Calculations on gaseous Rh(CO)2 (name: dicarbonylrhodium) with ωB97M-V//ωB97X-D3(BJ) (remark: not checked against measurements; unsure, as CCSD(T) disagrees) yield an AEA of 1.82 eV and a vertical photodetachment energy of the anion of 2.16 eV. With B3LYP-D4/C-PCM with 12 explicit outer waters, we obtain for the aqueous [Fe(NH3)6]³⁺ ion (octahedral coordination, spin doublet) a mean iron–ammonia bond length of 2.009 Å, a number of solute–outer water hydrogen bonds with the solute as donor of 11 and a number of H-bonds accepted by the solute from the outer waters of 0.00. With optB86b-vdW on r2SCAN geometries, we obtain for vacancy-mediated migration of tungsten in Ti2AlN in P6_3/mmc (substituting for Al, as a complex with a vacant Al site) (remark: the same calculation in r2SCAN missed its lab check) a Q at fixed vacancy concentration of 0.98 eV. With PBEsol on HSE06 geometries, we obtain for the complex formed by a hydrogen interstitial and a chlorine atom occupying a carbon lattice site in 4H-SiC (4H polytype, charge -1, spin 1/2, on the hexagonal site of C, about C1 symmetry, nucleus: C with 4 Si at 1.88 to 1.91 Å, 4.4 Å from the atom with the most spin) an isotropic HFCC for ¹³C of 21.1 MHz, a dipolar ¹³C hyperfine coupling constant T (A∥ = a_iso + 2T) of 1.57 MHz and an atomic spin population (Voronoi partitioning) of 0.016 electrons. With CCSD(T)//ωB97X-D3(BJ), we obtain for the reaction YBr2(NH2)(g) + e⁻ → YBr2⁻(g) + NH2(g) (remark: not checked against measurements) a thermochemical threshold at 0 K of 2.62 eV. Calculations on an O atom (bonded to 2 In, 1 Ga and 1 Zn; 3.41 Å from the defect) at interstitial H (charge -1; as a hydroxyl; nearest metals Ga at 2.3 Å, Ga at 2.4 Å, Ga at 3.0 Å, Ga at 3.0 Å and Ga at 3.1 Å) in low-density amorphous InGaZnO4 (5.53 g/cm³) with LAK on r2SCAN geometries (remark: such values missed their lab check; a learned potential made the glass; metals trap two of the electrons, and in HSE06 such forms are almost never as stable as charge +1; includes a lasting rearrangement of the glass) yield a ¹⁷O QCC (C_Q) of -2.56 MHz. With PW6B95-D3(BJ)//ωB97X-D3(BJ), we obtain for the gas-phase protolysis SiCl4 + CH3CH(CH3)OH → SiCl3OCH(CH3)2 + HCl a H(products) − H(reactants) at 298 K of -31.3 kJ mol⁻¹. Calculations on Mg/Ta co-substituted wurtzite AlN with cation-site fractions of 25% Mg and 12.5% Ta (0 GPa, one Al30Mg12Ta6N48 quasirandom supercell, spatially uniform +P to −P switching through P6_3/mmc) with r2SCAN+rVV10 yield a cell volume per cation at the saddle point of 21.62 Å³, a c/a ratio in the transition-state geometry of 1.335 and a calculated VBM–CBM gap (at the transition state) of 1.68 eV. Calculations on a germanium atom occupying a vanadium lattice site in VSi2 in P6_222 with r2SCAN + defect scattering theory (remark: not checked against measurements; only the initial slope, as a whole at.% may add far less) yield a direction-averaged residual resistivity per atomic percent in the dilute limit of 71.4 μΩ cm per at.%, a specific residual resistivity along the a axis (dilute limit) of 88.9 μΩ cm per at.% and a dilute-limit defect resistivity per at.% for current along c of 36.2 μΩ cm per at.%. With LC-ωPBE, we obtain for a near-interface Si dangling bond with two O and one Si back-bonds at SiO2 on Si(110) (1.4 Å into the amorphous SiO2 from interface 1, total charge 0, reaction: Si• + H2O → Si-OH + H) (remark: one path at one site in one model; the released atom ends up bonded, not free; an end point may not be fully relaxed; the path dips below its start; not checked against measurements) a ΔEIS vs. DB⁰ + H2O(g) of -0.06 eV. With rev-vdW-DF2, we obtain for the band of the N-C stretch of CH2 bonded to C and N (mixed with the N-C stretch of CH3 bonded to N; skeletal bend at Hf bonded to three N and O; one mode per cell) at the reacting site after the step O-H* + Hf(NEtMe)4 → O-Hf(NEtMe)3* + HNEtMe on (OH + H)/Si(100)-(2×1) with one pair on every dimer and all pairs oriented alike along the row (1.2 nm² surface cell) (remark: not checked against measurements; the product may have lower forms) an IR band intensity per simulation cell (electric field along the surface normal) of 12 km/mol. With RPBE//rev-vdW-DF2, we obtain for atomic silicon adsorbed on Al-terminated RuAl(100) (remark: the same calculation in rev-vdW-DF2 missed its lab check) a formation energy w.r.t. SiH4(g) + H2(g) of 0.08 eV. With rev-vdW-DF2 with spin-orbit coupling, we obtain for bilayer InSe (parallel, AbbA BccB stacking) (layers pressed together at 8 GPa, registry given from bottom to top, anions as capital letters) (remark: not checked against measurements) a valence band maximum with respect to the top-side vacuum level, at 0.23 of the Γ→K distance of -5.522 eV, a contribution of layer 1 from the bottom to the valence band maximum of 53 %, a contribution of layer 2 from the bottom to the valence band maximum of 47 %, an EC(Γ) − E_vac,top of -4.863 eV, a layer-projected weight of the conduction band minimum (CBM) on layer 1 from the bottom of 42 % and a layer-projected weight of the conduction band minimum (CBM) on layer 2 from the bottom of 58 %. With scalar-relativistic r2SCAN, we obtain for a pair of neutral Nb and Ba atoms in vacuum (lowest-lying state found, unrestricted orbitals) a ⟨S^2⟩ at 1.4 Å separation of 3.76, a ⟨S^2⟩ at 1.5 Å separation of 3.76, a ⟨S^2⟩ at 1.6 Å separation of 3.76, a ⟨S^2⟩ at 1.8 Å separation of 3.77, a ⟨S^2⟩ at 2 Å separation of 0.77 and a ⟨S^2⟩ at 2.2 Å separation of 8.85. With r2SCAN on r2SCAN+rVV10 geometries, we obtain for the adsorbed product of the step O-H* + O-Hf(NEtMe)3* → (O)2Hf(NEtMe)2* + HNEtMe (earlier: Hf(NEtMe)4 binds at O-H and loses NEtMe as HNEtMe) on amorphous SiO2 with 4.1 OH per nm² (coverage 0.69 per nm²) (remark: one small patch, and a learned potential made the glass; the surface is metastable, as it has a lower form; the product may have lower forms) a ΔE_vac (adsorbate-covered minus adsorbate-free surface) of -0.29 eV. With HISS, we obtain for an O vacancy with added 2 H near the interface of amorphous HfO2 on amorphous InGaZnO4 (6.3 Å into the amorphous InGaZnO4 from interface 1) (remark: one site in one model; shallow levels aren't counted; the passivant doesn't stay bonded at the defect; a nearby site is lower; a lower state of another sort isn't counted; includes a wider rearrangement of the stack) a most stable defect charge state with the Fermi energy at the amorphous InGaZnO4 valence-band edge of 4 e and a stable charge q with the Fermi energy at the amorphous InGaZnO4 conduction-band edge of 2 e. Calculations on CH3CHCH* → CH3CHC* + H* on Co(0001) with r2SCAN+rVV10//rev-vdW-DF2 (remark: the same calculation in rev-vdW-DF2 missed its lab check) yield an activation barrier relative to the adsorbed reactant of 0.41 eV. Calculations on the gas-phase reaction Rh(MeCp)(chd) + NH3 → Rh(NH2)(chd) + MeCpH (chd: 1,3-cyclohexadiene) with PBE0-D3(BJ) (remark: not checked against measurements) yield a molar enthalpy of reaction, Δ_rH_m, at 298 K of 199.1 kJ mol⁻¹ and an entropy change of the reaction at 298 K and 1 bar of 47 J/(mol K). Calculations on the reactant complex of the gas-phase oxidative addition Co(CO)3 + HCl → CoHCl(CO)3 (doublet) with PBE0-D3(BJ)//ωB97X-D3(BJ) (remark: not checked against measurements) yield an enthalpy change from the free reactants at 298 K of -14.7 kJ mol⁻¹. With r2SCAN+rVV10, we obtain for a ferroelectric Pca2_1 Hf0.5Zr0.5O2(001) film sandwiched between Nb-terminated NbN(111) electrodes under short-circuit conditions (8 cation planes thick, ordered alloy, rock-salt NbN strained to fit the film, abrupt single-domain model, polarization counted from cubic fluorite, at the interface that the polarization points toward) (remark: not checked against measurements; an electrode reconstructed; the film reconstructed here) an areal density of O(film)–Nb(electrode) contacts of 18.9 per nm², a shortest distance from a film oxygen atom to an electrode niobium atom of 2.13 Å, an average O–Nb contact length (O in the film, Nb in the electrode) of 2.22 Å, an areal density of Zr(film)–N(electrode) contacts of 1.3 per nm², a shortest distance from a film zirconium atom to an electrode nitrogen atom of 2.15 Å and an average Zr–N contact length (Zr in the film, N in the electrode) of 2.15 Å. With r2SCAN+rVV10, we obtain for tetraisopropoxohafnium adsorbed on a full inhibitor layer of (dimethylamino)trimethylsilane (bound by SiMe3(NMe2) → SiC5H14N* + ½ H2; 2.0 per nm²) on clean W(110) (surface cell area 1.48 nm²) (remark: not checked against measurements) a ΔE_ads for the molecularly adsorbed state (negative = stable) of -0.84 eV. Calculations on the complex formed by a phosphorus atom occupying a nitrogen lattice site and an arsenic atom occupying a nitrogen lattice site in alpha-GaN (charge +2, atom: P with 4 Ga at 2.26 to 2.48 Å and 1 As at 2.46 Å, part of the defect) with PBEsol ΔSCF on r2SCAN geometries (remark: such values missed their lab check, which had only other elements; less sure, as charge may have moved towards the hole) yield a P 2p core-level shift with respect to P_Ga in the +2 charge state of -3.83 eV. Calculations on a pair of neutral Al and Sb atoms in vacuum (lowest-lying state found, rV(r)/(Z_1Z_2) in atomic units) with scalar-relativistic r2SCAN (remark: not checked against measurements) yield a screening function at an interatomic distance of 0.6 Å of 0.0462, a screening function at an interatomic distance of 0.7 Å of 0.0334, a screening function at an interatomic distance of 0.8 Å of 0.0235, a screening function at an interatomic distance of 0.9 Å of 0.0163, a screening function at an interatomic distance of 1 Å of 0.0114 and a screening function at an interatomic distance of 1.1 Å of 0.00820. With LAK on r2SCAN geometries, we obtain for an O atom (bonded to 2 In and 1 Ga; 3.74 Å from the defect) at interstitial H (charge -1; as a hydroxyl; nearest metals Ga at 2.5 Å, In at 2.7 Å, Ga at 2.8 Å, In at 3.1 Å and Ga at 3.3 Å) in amorphous ternary oxide containing indium and gallium in a mole ratio of 1 to 1 (remark: such values missed their lab check; a learned potential made the glass; it may ionize in a larger cell; metals trap two of the electrons, and in HSE06 such forms are almost never as stable as charge +1; includes a lasting rearrangement of the glass) a ¹⁷O QCC (C_Q) of 5.01 MHz.